Calculated properties

formula; space group; method; result
Sr2Ag; C2/m; DFT (r2SCAN); "electric field gradient Vzz at Ag -3.81 ×10²¹ V/m²; η of the EFG at Ag 0.88"
ZrNb3In2C2; P3m1; DFT (r2SCAN); "electric field gradient Vzz at Zr 4.79 ×10²¹ V/m²; η of the EFG at Zr 0.00; size of the Zr NMR quadrupolar coupling CQ 20.4 MHz; highest nuclear quadrupole resonance frequency of zirconium 6.11 MHz"
CaPdGa2Al4; P4/mmm; DFT (r2SCAN); "electric field gradient Vzz at Ca 1.33 ×10²¹ V/m²; η of the EFG at Ca 0.00; size of the Ca NMR quadrupolar coupling CQ 1.32 MHz; highest nuclear quadrupole resonance frequency of calcium 0.282 MHz; electric field gradient Vzz at Ga -0.42 ×10²¹ V/m²; η of the EFG at Ga 0.00"
FeSb2F8; P-1; r2SCAN+U+rVV10; "electric field gradient Vzz at Fe 17.1 ×10²¹ V/m²; η of the EFG at Fe 0.07; electric field gradient Vzz at Sb -31.4 ×10²¹ V/m²; η of the EFG at Sb 0.11; size of the Sb NMR quadrupolar coupling CQ 412 MHz; highest nuclear quadrupole resonance frequency of antimony 123 MHz"
RbPbAsCl6; P312; r2SCAN+rVV10; "electric field gradient Vzz at Rb -0.74 ×10²¹ V/m²; η of the EFG at Rb 0.00; size of the Rb NMR quadrupolar coupling CQ 2.40 MHz; highest nuclear quadrupole resonance frequency of rubidium 1.20 MHz; electric field gradient Vzz at Pb 7.25 ×10²¹ V/m²; η of the EFG at Pb 0.00"
Ti2NbGa4; I4/mmm; DFT (r2SCAN); "electric field gradient Vzz at Ti -3.98 ×10²¹ V/m²; η of the EFG at Ti 0.00; size of the Ti NMR quadrupolar coupling CQ 23.8 MHz; highest nuclear quadrupole resonance frequency of titanium 5.10 MHz; electric field gradient Vzz at Nb 7.97 ×10²¹ V/m²; η of the EFG at Nb 0.00"
MnRhGa2; P4/mmm; DFT (r2SCAN); "electric field gradient Vzz at Ga -2.36 ×10²¹ V/m²; η of the EFG at Ga 0.00; size of the Ga NMR quadrupolar coupling CQ 9.76 MHz; highest nuclear quadrupole resonance frequency of gallium 4.88 MHz"
TlGaSiO4; P6_3; DFT (r2SCAN); "electric field gradient Vzz at Tl -3.76 ×10²¹ V/m²; η of the EFG at Tl 0.00; electric field gradient Vzz at Ga 1.60 ×10²¹ V/m²; η of the EFG at Ga 0.00; size of the Ga NMR quadrupolar coupling CQ 6.63 MHz; highest nuclear quadrupole resonance frequency of gallium 3.32 MHz"
K8CaSe6; I-42m; r2SCAN+rVV10; "electric field gradient Vzz at K -0.76 ×10²¹ V/m²; η of the EFG at K 0.67; size of the K NMR quadrupolar coupling CQ 1.10 MHz; highest nuclear quadrupole resonance frequency of potassium 0.592 MHz; electric field gradient Vzz at Ca 3.10 ×10²¹ V/m²; η of the EFG at Ca 0.00"
MnZrSe4; C2/m; r2SCAN+rVV10; "electric field gradient Vzz at Mn 1.29 ×10²¹ V/m²; η of the EFG at Mn 0.92; size of the Mn NMR quadrupolar coupling CQ 10.3 MHz; highest nuclear quadrupole resonance frequency of manganese 2.76 MHz; electric field gradient Vzz at Zr -2.45 ×10²¹ V/m²; η of the EFG at Zr 0.26"
C6H16BrN; P2_1; r2SCAN+rVV10; "electric field gradient Vzz at N 1.87 ×10²¹ V/m²; η of the EFG at N 0.85; size of the N NMR quadrupolar coupling CQ 0.926 MHz; highest nuclear quadrupole resonance frequency of nitrogen 0.892 MHz; electric field gradient Vzz at Br -4.75 ×10²¹ V/m²; η of the EFG at Br 0.42"
AgAu2Zn; Immm; DFT (r2SCAN); "electric field gradient Vzz at Ag 6.18 ×10²¹ V/m²; η of the EFG at Ag 0.60; electric field gradient Vzz at Zn 3.94 ×10²¹ V/m²; η of the EFG at Zn 0.24; size of the Zn NMR quadrupolar coupling CQ 11.6 MHz; highest nuclear quadrupole resonance frequency of zinc 3.45 MHz"
K2ZnGe2O6; C222_1; DFT (r2SCAN); "electric field gradient Vzz at K 2.32 ×10²¹ V/m²; η of the EFG at K 0.81; size of the K NMR quadrupolar coupling CQ 3.39 MHz; highest nuclear quadrupole resonance frequency of potassium 1.87 MHz; electric field gradient Vzz at Zn 2.60 ×10²¹ V/m²; η of the EFG at Zn 0.14"
ZrGeTe4; Cmc21; r2SCAN+rVV10; "electric field gradient Vzz at Zr -3.61 ×10²¹ V/m²; η of the EFG at Zr 0.13; size of the Zr NMR quadrupolar coupling CQ 15.4 MHz; highest nuclear quadrupole resonance frequency of zirconium 4.60 MHz; electric field gradient Vzz at Ge -11.7 ×10²¹ V/m²; η of the EFG at Ge 0.21"
AgSe6Br2; P-1; r2SCAN+rVV10; "electric field gradient Vzz at Ag 1.75 ×10²¹ V/m²; η of the EFG at Ag 0.88; electric field gradient Vzz at Br 21.7 ×10²¹ V/m²; η of the EFG at Br 0.25; size of the Br NMR quadrupolar coupling CQ 162 MHz; highest nuclear quadrupole resonance frequency of bromine 81.7 MHz"
EuMo2Ge2N; P4/mmm; DFT (r2SCAN); "electric field gradient Vzz at N 2.96 ×10²¹ V/m²; η of the EFG at N 0.00; size of the N NMR quadrupolar coupling CQ 1.46 MHz; highest nuclear quadrupole resonance frequency of nitrogen 1.10 MHz"
Li3Pb2Cl7; Cmc2_1; r2SCAN+rVV10; "electric field gradient Vzz at Pb -6.20 ×10²¹ V/m²; η of the EFG at Pb 0.80"
C19H17NO2; P-1; r2SCAN+rVV10; "electric field gradient Vzz at N -6.27 ×10²¹ V/m²; η of the EFG at N 0.26; size of the N NMR quadrupolar coupling CQ 3.10 MHz; highest nuclear quadrupole resonance frequency of nitrogen 2.52 MHz"
La2Pt6P3; I4_1/amd; DFT (r2SCAN); "electric field gradient Vzz at La 4.93 ×10²¹ V/m²; η of the EFG at La 0.68; size of the La NMR quadrupolar coupling CQ 24.6 MHz; highest nuclear quadrupole resonance frequency of lanthanum 5.00 MHz"
CaYPt2; P4/mmm; DFT (r2SCAN); "electric field gradient Vzz at Ca -0.31 ×10²¹ V/m²; η of the EFG at Ca 0.00; size of the Ca NMR quadrupolar coupling CQ 0.303 MHz; highest nuclear quadrupole resonance frequency of calcium 0.065 MHz; electric field gradient Vzz at Y 1.49 ×10²¹ V/m²; η of the EFG at Y 0.00"
BaNiRuAs2; I-4m2; DFT (r2SCAN); "electric field gradient Vzz at Ba -8.56 ×10²¹ V/m²; η of the EFG at Ba 0.00; size of the Ba NMR quadrupolar coupling CQ 48.9 MHz; highest nuclear quadrupole resonance frequency of barium 24.4 MHz; electric field gradient Vzz at Ni 0.03 ×10²¹ V/m²; electric field gradient Vzz at Ru -1.50 ×10²¹ V/m²"
C6HCl6N; Pbcm; r2SCAN+rVV10; "electric field gradient Vzz at H 2.81 ×10²¹ V/m²; η of the EFG at H 0.07; size of the H NMR quadrupolar coupling CQ 0.194 MHz; highest nuclear quadrupole resonance frequency of hydrogen 0.149 MHz; electric field gradient Vzz at N -9.39 ×10²¹ V/m²; η of the EFG at N 0.02"
Sr4Pd2Ga3; C2/m; DFT (r2SCAN); "electric field gradient Vzz at Pd 7.06 ×10²¹ V/m²; η of the EFG at Pd 0.37; size of the Pd NMR quadrupolar coupling CQ 113 MHz; highest nuclear quadrupole resonance frequency of palladium 33.0 MHz"
FeCo14Ga; Cmmm; DFT (r2SCAN); "electric field gradient Vzz at Fe 1.31 ×10²¹ V/m²; η of the EFG at Fe 0.31; electric field gradient Vzz at Ga 1.14 ×10²¹ V/m²; η of the EFG at Ga 0.12; size of the Ga NMR quadrupolar coupling CQ 4.71 MHz; highest nuclear quadrupole resonance frequency of gallium 2.36 MHz"